{"compound": "RbCu2TaTe4", "space_group": "Pma2, no. 28", "system": "temperature: 300, bands: hse06, carriers: electrons, doping: 19", "method": "strained cells' levels (r²SCAN, without spin-orbit coupling)", "electrons' deformation potential [eV]": 1.4}
{"compound": "AgHg2AlTe4", "space_group": "I-42m, no. 121", "system": "temperature: 600, bands: hse06, carriers: electrons, doping: 19", "method": "strained cells' levels (r²SCAN, without spin-orbit coupling)", "electrons' deformation potential [eV]": 5.7}
{"compound": "bismuth tetroxide (BiO2)", "space_group": "C2/c, no. 15", "method": "strained cells' levels (r²SCAN, without spin-orbit coupling)", "electrons' deformation potential [eV]": 4.4}
{"compound": "CuCdAuSiTe4", "space_group": "Pc, no. 7", "method": "strained cells' levels (r²SCAN, without spin-orbit coupling)", "electrons' deformation potential [eV]": 6.7}
{"compound": "ordered Sn0.5Ge0.5S", "space_group": "P21/m, no. 11", "method": "strained cells' levels (r²SCAN, without spin-orbit coupling)", "electrons' deformation potential [eV]": 2.3}
{"compound": "LiTlS", "space_group": "P4/nmm, no. 129", "system": "temperature: 900, bands: hse06, carriers: electrons, doping: 19", "method": "strained cells' levels (r²SCAN, without spin-orbit coupling)", "electrons' deformation potential [eV]": 1.8}
{"compound": "BiSbSe3S", "space_group": "Cm", "system": "temperature: 600, bands: hse06, carriers: electrons, doping: 19", "method": "strained cells' levels (r²SCAN, without spin-orbit coupling)", "electrons' deformation potential [eV]": 2.2}
{"compound": "Cd4BeTe5", "space_group": "I-4, no. 82", "method": "strained cells' levels (r²SCAN, without spin-orbit coupling)", "electrons' deformation potential [eV]": 5.5}
{"compound": "GeSiTe3", "space_group": "C2", "system": "temperature: 600, bands: hse06, carriers: electrons, doping: 19", "method": "strained cells' levels (r²SCAN, without spin-orbit coupling)", "electrons' deformation potential [eV]": 1.1}
{"compound": "SnGe2Te3", "space_group": "Cm", "method": "strained cells' levels (r²SCAN, without spin-orbit coupling)", "electrons' deformation potential [eV]": 3.5}
{"compound": "Ge4SbTe4", "space_group": "P3m1, no. 156", "system": "temperature: 300, bands: hse06, carriers: electrons, doping: 19", "method": "strained cells' levels (r²SCAN, without spin-orbit coupling)", "electrons' deformation potential [eV]": 2.8}
{"compound": "Na2AuAs", "space_group": "Cmcm, no. 63", "system": "temperature: 600, bands: hse06, carriers: electrons, doping: 19", "method": "strained cells' levels (r²SCAN, without spin-orbit coupling)", "electrons' deformation potential [eV]": 1.8}
{"compound": "Li6Hf2Zr5TiNi8In6Pb2", "space_group": "Cm, no. 8", "system": "temperature: 300, bands: hse06, carriers: electrons, doping: 19", "method": "strained cells' levels (r²SCAN, without spin-orbit coupling)", "electrons' deformation potential [eV]": 0.2}
{"compound": "AgCdInS3", "space_group": "Cm, no. 8", "method": "strained cells' levels (r²SCAN, without spin-orbit coupling)", "electrons' deformation potential [eV]": 4.1}
{"compound": "K2CdSn", "space_group": "Cmcm, no. 63", "system": "temperature: 600, bands: hse06, carriers: electrons, doping: 19", "method": "strained cells' levels (r²SCAN, without spin-orbit coupling)", "electrons' deformation potential [eV]": 1.8}
{"compound": "CsNaSn2Sb2", "space_group": "R-3m, no. 166", "method": "strained cells' levels (r²SCAN, without spin-orbit coupling)", "electrons' deformation potential [eV]": 1.5}
{"compound": "HfSn2Se4", "space_group": "Pbam, no. 55", "system": "temperature: 900, bands: hse06, carriers: electrons, doping: 19", "method": "strained cells' levels (r²SCAN, without spin-orbit coupling)", "electrons' deformation potential [eV]": 0.8}
{"compound": "cinnabar-type mercuric telluride", "system": "temperature: 300, bands: hse06, carriers: electrons, doping: 19", "method": "strained cells' levels (r²SCAN, without spin-orbit coupling)", "electrons' deformation potential [eV]": 0.8}
{"compound": "MgGa2GeSb4", "space_group": "I-42m", "system": "temperature: 600, bands: hse06, carriers: electrons, doping: 19", "method": "strained cells' levels (r²SCAN, without spin-orbit coupling)", "electrons' deformation potential [eV]": 5.7}
{"compound": "Au3InO6", "space_group": "C2/m, no. 12", "method": "strained cells' levels (r²SCAN, without spin-orbit coupling)", "electrons' deformation potential [eV]": 4.8}
{"compound": "CdZnGe2O6", "space_group": "R3, no. 146", "system": "temperature: 300, bands: hse06, carriers: electrons, doping: 19", "method": "strained cells' levels (r²SCAN, without spin-orbit coupling)", "electrons' deformation potential [eV]": 11.1}
{"compound": "Cd4BeSe5", "space_group": "I-4, no. 82", "method": "strained cells' levels (r²SCAN, without spin-orbit coupling)", "electrons' deformation potential [eV]": 4.4}
{"compound": "diindium triselenide (In2Se3)", "space_group": "P21, no. 4", "system": "temperature: 600, bands: hse06, carriers: electrons, doping: 19", "method": "strained cells' levels (r²SCAN, without spin-orbit coupling)", "electrons' deformation potential [eV]": 2.9}
{"compound": "Pb3Cd2O8", "space_group": "P63mc", "system": "temperature: 900, bands: hse06, carriers: electrons, doping: 19", "method": "strained cells' levels (r²SCAN, without spin-orbit coupling)", "electrons' deformation potential [eV]": 3.8}
{"compound": "Pb2SeS", "space_group": "R-3m", "system": "temperature: 900, bands: hse06, carriers: electrons, doping: 19", "method": "strained cells' levels (r²SCAN, without spin-orbit coupling)", "electrons' deformation potential [eV]": 2.6}
{"compound": "NaAlSb4", "space_group": "Pnma", "system": "temperature: 600, bands: hse06, carriers: electrons, doping: 19", "method": "strained cells' levels (r²SCAN, without spin-orbit coupling)", "electrons' deformation potential [eV]": 3.1}
{"compound": "Ag2ZnGeTe4", "space_group": "I-4, no. 82", "system": "temperature: 300, bands: hse06, carriers: electrons, doping: 19", "method": "strained cells' levels (r²SCAN, without spin-orbit coupling)", "electrons' deformation potential [eV]": 4.9}
{"compound": "zinc-blende GaAs", "space_group": "F-43m", "method": "strained cells' levels (r²SCAN, without spin-orbit coupling)", "electrons' deformation potential [eV]": 9.1}
{"compound": "paracostibite cobalt antimony sulfide", "system": "temperature: 900, bands: hse06, carriers: electrons, doping: 19", "method": "strained cells' levels (r²SCAN, without spin-orbit coupling)", "electrons' deformation potential [eV]": 2.2}
{"compound": "ordered W0.5Mo0.5O3", "space_group": "Pc, no. 7", "system": "temperature: 900, bands: hse06, carriers: electrons, doping: 19", "method": "strained cells' levels (r²SCAN, without spin-orbit coupling)", "electrons' deformation potential [eV]": 3.2}
{"compound": "Zn2Mo3O8", "space_group": "P63mc, no. 186", "system": "temperature: 900, bands: hse06, carriers: electrons, doping: 19", "method": "strained cells' levels (r²SCAN, without spin-orbit coupling)", "electrons' deformation potential [eV]": 0.7}
{"compound": "Ag3Cu8AuO6", "space_group": "C2/m, no. 12", "system": "temperature: 600, bands: hse06, carriers: electrons, doping: 19", "method": "strained cells' levels (r²SCAN, without spin-orbit coupling)", "electrons' deformation potential [eV]": 4.2}